AlZr4 in I4/m by LDA -> calculated band gap 0.00 eV
Al3P2As in Imm2 by PBEsol -> longitudinal acoustic velocity (polycrystalline average) 7.024 km s⁻¹, shear sound speed (polycrystalline) 3.920 km s⁻¹, Debye characteristic temperature from elastic data 469.1 K
Cd5HgS2Te4 in P3m1 by PET-MAD-S 1.6 (machine-learned potential) -> formation energy -0.55 eV atom⁻¹
Ga3AlAs4 in R3m by r²SCAN (remark: without LO-TO splitting) -> top zone-centre optical mode 374 cm-1
TlK3Br4 in Pm-3m by PBEsol -> conduction-band effective mass 0.38 mₑ
Y3GaSe2 in Immm by PET-OMAD-S (machine-learned potential) -> arithmetic mean of the Voigt and Reuss shear moduli 37.95 GPa, Young's modulus E in the Hill approximation 96.47 GPa, isotropic Poisson ratio (VRH) 0.271, longitudinal acoustic velocity (polycrystalline average) 4.575 km s⁻¹, shear sound speed (polycrystalline) 2.565 km s⁻¹, Debye characteristic temperature from elastic data 295.8 K
AlIn4AgSe8 in P-42m by PBEsol -> conduction-band effective mass 0.10 mₑ
MgRb2CsBr5 in Immm, (100) biaxial strain, ε = -1.5% by PBEsol -> lowest zone-centre optic mode frequency (negative when imaginary) 34.74 cm-1, ε∞ (isotropic average) 2.928, long-wavelength index of refraction (isotropic average) 1.711
Sc4Ru3In in P4/mmm by r²SCAN -> formation energy -0.60 eV atom⁻¹
ordered NbAs0.25P0.75 in Cm by HSE06 -> calculated band gap 0.00 eV
Cd3BAsO3 in P63/mmc by r²SCAN -> formation energy -1.26 eV atom⁻¹
Sr4PbTeSe4 in I4/m by r²SCAN -> ε∞ (isotropic average) 6.517, long-wavelength index of refraction (isotropic average) 2.553, extraordinary minus ordinary refractive index 0.454
SnGeSi in C2/m by HSE12+SOC -> calculated band gap 0.62 eV
Al3In3NP5 in P3m1, +1.5% axial strain along [1-100] at fixed cross-section by rMS-RPBEl -> E_strain 1.755 meV/atom, σ (uniaxial, tension positive) 1.942 GPa
CoSr2BaSi2O8 in P-3m1 by r²SCAN -> net spin moment 0.21 Bohr magnetons per atom
PdRu7 in Im-3m by r²SCAN (remark: without LO-TO splitting) -> top zone-centre optical mode 237 cm-1